Within HSE06+D3(BJ), orthorhombic Si<sub>2</sub>GeO<sub>6</sub> in C222 (remark: doubtful: it includes the strain energy of another functional's geometry) is found to have an energy of mixing from SiO2 and GeO2 in the P6422 structure of 1.576 meV/atom.